Simulation summary

[PBEsol] BaNi (space group P6_3/mmc) (remark: doubtful): average Fermi velocity = 2.440 10⁵ m/s
[r2SCAN] Nb2CrMn (space group Fm-3m), using the Nb2CrRu cell parameters (remark: doubtful): average Fermi velocity = 4.813 10⁵ m/s
[OFR2] HfCu2Zn (space group P4/mmm) (remark: doubtful): average Fermi velocity = 4.175 10⁵ m/s
[LDA] NbVPd2 (space group P4/mmm) (remark: doubtful): average Fermi velocity = 3.907 10⁵ m/s
[AM05] ordered In0.5Ga0.5 (space group P4/mmm), using the InSn cell parameters (remark: doubtful): average Fermi velocity = 12.24 10⁵ m/s
[rev-vdW-DF2] ScZrRuAu (space group P4mm), using the ScZrRuRh cell parameters (remark: doubtful): average Fermi velocity = 4.109 10⁵ m/s
[PBEsol] TiZnIn2 (space group P4/mmm), using the ScZnIn2 cell parameters (remark: doubtful): average Fermi velocity = 5.188 10⁵ m/s
[r2SCAN-L] Cr2MoFe (space group Fm-3m), on the lattice of V2MoFe (remark: doubtful): average Fermi velocity = 2.349 10⁵ m/s